(101)-oriented α-cristobalite SiO2 with 4.9 single surface silanol groups per square nanometer, etch step (*O)3Sn(OH) + HF(g) → (*O)3SnF + H2O(g) (HF replacing OH; Sn in place of the reacting Si atom), 1.63 nm² cell by rev-vdW-DF2//r2SCAN+rVV10 (remark: r2SCAN+rVV10 missed its lab check on barriers; a higher saddle may lie on the way; the saddle covers only a later part of the step) => forward barrier from the starting geometry of the path 0.24 eV, transition-state energy relative to the separated reactants -0.63 eV, overall energy barrier (largest increase from any state to a subsequent one, including desorption) 0.81 eV
clean Si(111)-2×2 with adatoms, reaction SnH4(g) → SnH3* + H* (dissociative adsorption; SnH3 goes to the Si adatom and H to the Si rest atom) at an adatom and the nearest rest atom (bare Si and bare Si), 1.54 nm² cell by HSE06-D3(BJ)//r2SCAN+rVV10 (remark: r2SCAN+rVV10 missed its lab check on barriers; a barrierless path may exist; a lower path may exist) => energy barrier measured from the adsorbed state 0.10 eV, transition-state energy relative to the separated reactants -0.33 eV, max(Ej − Ei) over all states i and later states j of the reaction path 0.10 eV
clean Si(001)-(2×1) surface, reaction SiH2Cl2(g) → SiHCl2* + H* (dissociative adsorption; SiHCl2 goes to the Ge atom and H to the Si atom) at the two atoms of one dimer (bare Si and bare Ge), 2.36 nm² cell by RPBE//r2SCAN+rVV10 (remark: r2SCAN+rVV10 missed its lab check on barriers) => energy barrier measured from the adsorbed state 0.37 eV, transition-state energy relative to the separated reactants 0.52 eV, reverse barrier 1.77 eV, max(Ej − Ei) over all states i and later states j of the reaction path 0.52 eV